First-principles data

Task: estimate the r2SCAN+rVV10 result for O adsorbed on clean Cu(110), coverage 1.4 nm⁻² (0.72 nm² slab cell) (remark: this method missed its lab check on level shifts).
Answer: E_vac − E_F 4.75 eV and Φ(modified) − Φ(unmodified) 0.21 eV

Q: What does r2SCAN+rVV10//rev-vdW-DF2 give for a layer of adsorbed C6H6 on silicon-terminated TiSi2 (111) with the C54 structure (Strukturbericht) (slab cell with a surface area of 1.82 nm²) (remark: not checked against measurements; a forced packing, past saturation)?
A: The E_ads per adsorbate at 4.4 nm⁻² (average, negative = bound) is 1.16 eV.

Task: estimate the binary-encounter-Bethe (BEB) theory on Hartree-Fock orbitals with an ωB97M-V threshold result for gaseous [GaF3]2 (name: gallium trifluoride dimer) (remark: its ionization threshold is unsure).
Answer: total electron ionization (EI) cross-section maximum 10.0 Å²

Q: What does scalar-relativistic ωB97M-V give for an isolated pair of neutral In and Cs atoms (lowest electronic state found, head-on collision, by centre-of-mass energy) (remark: not checked against measurements)?
A: The r_min(E = 1000 eV) is 0.740 Å and the r_min(E = 3000 eV) is 0.532 Å.

Task: estimate the LDA result for an antiparallel bilayer of HfSe2 in AbC CbA stacking (sites lettered from the bottom, anions in capitals) (remark: not checked against measurements).
Answer: energy difference relative to the AbC AcB stacking configuration 58.45 meV per unit cell and interlayer gap Δz between the interfacial atomic planes 3.501 Å

Task: estimate the PBEsol (partly with r2SCAN force constants) + T-matrix and Boltzmann transport result for cerium substituting for magnesium (CeMg) in MgO (magnesium oxide) (Fm-3m, no. 225) (charge state +2, free-carrier scattering neglected) (remark: the same calculation in r2SCAN missed its lab check on dopants that give free carriers; the defect's scattering is probably a little low).
Answer: κ_L at room temperature with 1 × 10¹⁷ defects/cm³ 54.2 W/(m K), κ_ph (T = 300 K, n_def = 1 × 10¹⁸ cm⁻³) 53.7 W/(m K), κ_L at room temperature with 1 × 10¹⁹ defects/cm³ 50.2 W/(m K), lattice thermal conductivity (LTC) with 1 × 10^20 defects/cm^3 at room temperature 34.6 W/(m K) and k_L (300 K, defect conc. 1e21 cm⁻³) 13.3 W/(m K)

Q: What does transition-state theory on RPBE//r2SCAN+rVV10 give for the reaction H(g) + Cl* → HCl(g) (abstraction by a radical) at a surface Ge atom on Cl-covered Ge(001)-2×1 (in-plane supercell area 2.56 nm²) (remark: r2SCAN+rVV10 missed its lab check on barriers)?
A: The decadic logarithm of the rate per available site in 1/s, from the gas phase over the barrier, at 1 Torr and 300 °C is 4.8, the decadic logarithm of the rate per available site in 1/s, from the gas phase over the barrier, at 1 Torr and 400 °C is 5.0 and the decadic logarithm of the rate per available site in 1/s, from the gas phase over the barrier, at 1 Torr and 500 °C is 5.2.

Task: estimate the PBEsol ΔSCF on r2SCAN geometries result for zinc substituting for titanium (ZnTi) in antiferrodistortive strontium titanate (charge -2, atom: Ti with 6 O at 1.83 to 2.03 Å, 3.9 Å from the defect) (remark: such values missed their lab check, which had only other elements).
Answer: Ti 2p XPS chemical shift relative to the defect-free host -0.18 eV

Q: What does r2SCAN give for the CsCl-type RhAl Σ17 (334)[1-10] STGB (remark: not checked against measurements; a lower structure may exist)?
A: The work of separation, W_sep is 3.11 J/m^2.

Task: estimate the rev-vdW-DF2 result for SiHI2 on Si-terminated tetragonal MoSi2(112) (remark: some starts fell apart, so it may be short-lived).
Answer: minimum Si-Si bond length between adsorbate and surface 2.35 Å, I-Si bond length of the adsorbed species 2.48 Å and Si-H bond length of the adsorbed species 1.50 Å

Q: What does r2SCAN+rVV10 give for polar o-Hf0.5Zr0.5O2 with 3.12% of the cations replaced by Mg and 1.56% of the O sites left vacant as compensation (film orientation (001), biaxial strain -2%, alloy model: one Zr16Hf15MgO63 SQS, domain state: single, tensor axes: 1 = long axis, 3 = P direction from the fluorite reference) (remark: not checked against measurements)?
A: The elastic stiffness coefficient c44 (Voigt notation) is 89 GPa, the elastic stiffness coefficient c55 (Voigt notation) is 96 GPa and the elastic stiffness coefficient c66 (Voigt notation) is 139 GPa.

Task: estimate the r2SCAN+rVV10 result for isopropoxodimethylaluminium adsorbed on a full inhibitor layer of aniline (bound by aniline → C6H6N* + ½ H2; 1.9 per nm²) on bare (0001) face of ruthenium (in-plane cell area 1.57 nm²).
Answer: d(Al_mol···N_inh), shortest 1.93 Å, height of the precursor Al atom above the topmost heavy atom of the undisturbed layer 1.2 Å and q_Bader of the adsorbed molecule 0.04 e

Q: What does r2SCAN ΔSCF on r2SCAN+rVV10 geometries give for a Si atom (in C2H7OSi; bonded to O and 2 C, and to O of the surface) of reacted SiMe3(OH) (split into C2H7OSi (on Al and O) and CH3 (on Al)) on pristine (0001) facet of α-phase Al2O3 (coverage 0.73 × 10¹⁴ cm⁻²) (remark: not checked against measurements; other products may be lower)?
A: The core-level Si 2p3/2 binding-energy shift (relative to Si bonded to O and 3 C in gaseous SiMe3(OH)) is 0.90 eV, the initial-state part of the Si 2p3/2 shift (relative to Si bonded to O and 3 C in gaseous SiMe3(OH)) is 1.84 eV and the final-state (screening) part of the Si 2p3/2 shift (relative to Si bonded to O and 3 C in gaseous SiMe3(OH)) is -0.94 eV.

Task: estimate the RPBE//r2SCAN+rVV10 result for the etch step *SnF + HF(g) → *SnF-F + H (on 1 O) (HF splitting its H-F bond) on fluorinated rutile SnO2(110), with 4.7 terminal F and 4.7 bridging F per nm² (A_cell = 1.29 nm²) (remark: not checked against measurements; sensitive to the slab's thickness).
Answer: energy of adsorption before reaction (negative = favourable) 0.01 eV and reaction energy from separated reactants to product 1.92 eV

Task: estimate the ωB97X-D3(BJ) result for gaseous Hf(NMe2)(OH)⁻ (doublet, anion of: (dimethylamido)(hydroxo)hafnium).
Answer: zero-point energy 2.508 eV

Q: What does r2SCAN+rVV10//rev-vdW-DF2 give for cyclo[CH(CH2CH3)CH2CH2CH2CH2]/IrSi(011), Si-terminated (axes b < a < c) (remark: the same calculation in rev-vdW-DF2 missed its lab check on binding energies)?
A: The adsorption free energy in the harmonic approximation at 200 °C and 10 Pa is 0.49 eV, the adsorption free energy in the harmonic approximation at 300 °C and 10 Pa is 0.74 eV and the adsorption free energy in the harmonic approximation at 400 °C and 10 Pa is 1.00 eV.